Calculated properties

Crystal, Space group, System, Method, Remark, Result, observed
CuPt-ordered InGaAs₂, -, (0001)-plane biaxial strain: -0.5%, PET-OMAD-S (machine-learned potential), -, volume per atom 25.3 Å3/atom, -
Zr₃Mn₃Bi₂, "R32, No. 155", -, GGA-PBE, -, E_f 0.09 eV/atom, -
α-GeSe, Pnma, -, r2SCAN+rVV10, doubtful: it includes the strain energy of another functional's geometry, E_f -0.19 eV/atom, "formation enthalpy = -50.3 kJ/mol, or -0.26066 eV/atom (298.15 K)"
TiN, -, -, LDA, -, density of states within about 0.2 eV of the Fermi energy 0.406 states/eV per atom; average electron speed at the Fermi level 7.254 10⁵ m/s, -